Calculated properties

## atomic H adsorbed on Ru(0001) precovered with 1.3 cod per nm², 1.59 nm² cell, cod: 1,5-cyclooctadiene
rev-vdW-DF2 results
remark: this method missed its lab check on clean surfaces; the clean surface's cell may differ in width
change in adsorption energy from the clean surface (positive if weaker): 0.00 eV

## YAl₃N₄ (Cm), Sr replacing Al, chemically ordered alloy, 2a site, 4 N neighbors, mean bond length 1.96 Å
DD-RSH-CAM results
remark: a lower state may be missing; this method missed its lab check
transition level above valence band (+1/0): 0.74 eV
transition level below conduction band (+1/0): 3.52 eV
transition level above valence band (0/-1): 1.04 eV
transition level below conduction band (0/-1): 3.22 eV

## baddeleyite (ZrO₂), pair made of Ge replacing Zr and Cl replacing O, most favourable atomic arrangement for each defect charge
DFT-HSE06 results
remark: it may have changed its form; not checked against measurements
transition level above the valence band top at -2% biaxial strain in the (001) plane (+1/-1): 4.277 eV

## substitutional Mo (for Al) at the NiAl/wurtzite-AlN (110)/(000-1) coincidence interface, AlN N-terminated, substitutional at the most loosely packed Al site, 0.93 nm² per solute, 8:11 supercell matching, rotation 12.4°, in-plane strain in AlN of 3.7% and -2.7%
DFT-r2SCAN results
remark: not checked against measurements; an idealized interface, with no sites tried inside the AlN
segregation energy from a substitutional site in bulk NiAl (negative if bound): 0.16 eV